Q: What does r²SCAN+rVV10 give for the reaction Ti-O + HF → Ti-F + H-O of one molecule with one Ti-O bond in amorphous-phase SrTiO3 (at one 1.8 Å bond picked as typical, with the attacked Ti bonded to 4 O, and the leaving O to 1 Ti and 4 Sr at angles of 83°, 86°, 106° and 120° to the bond, in the product) (remark: a learned potential made the glass; other bonds change too; the molecule falls apart with no barrier; the attacked bond doesn't fully break)?
A: The Ti(attacked)–O(leaving) distance is 2.02 Å, the distance from the molecule-derived F to the attacked Ti site is 2.03 Å, the interatomic distance between the reacting molecule's F and the migrating H is 3.49 Å and the distance between the leaving O and the transferred H is 0.98 Å.